Simulation summary

CsKLuInCl6 in R3
functional: optB88-vdW
E_form: -2.19 eV per atom

CaMg3Sb2N6 in P1
functional: PET-OMat-S (machine-learned potential)
E_form: -0.44 eV per atom

V2Ru3Cu in P4/mmm
functional: AM05
E_form: -0.14 eV per atom

ZnGa2Se3Te in P1
functional: GGA-PBEsol
E_form: -0.54 eV per atom

InGa3As2Sb2 in R3m
functional: DFT-LDA
E_form: -0.19 eV per atom

In2AlGaS4 in I-42m
functional: GGA-PBEsol
E_form: -0.73 eV per atom

MgHg3S4 in C2/m
functional: TM
remark: doubtful: it includes the strain energy of another functional's geometry
E_form: -0.43 eV per atom

CdPO2Cl in P21/m
functional: r2SCAN+D4
E_form: -1.45 eV per atom

WVC2 in P-6
functional: r2SCAN+SOC
E_form: -0.01 eV per atom

MoRu in Pm-3m
functional: r²SCAN
E_form: 0.33 eV per atom

TaPt2 in I4/mmm
functional: MS2
remark: doubtful: it includes the strain energy of another functional's geometry
E_form: -0.73 eV per atom

In2Al2AsSb3 in Pmm2
functional: PET-OMAD-S (machine-learned potential)
E_form: -0.13 eV per atom

YBO2Se in Cmc21
functional: r²SCAN
E_form: -2.72 eV per atom

ZnAg3Zr4Bi4 in I4mm
functional: GGA-PBEsol
E_form: -0.22 eV per atom

In2AlPSb2 in I-4m2
functional: PBEsol+D3
E_form: -0.11 eV per atom

Sn4GeSe5 in I4
functional: DFT-LDA
remark: doubtful: it includes the strain energy of another functional's geometry
E_form: -0.38 eV per atom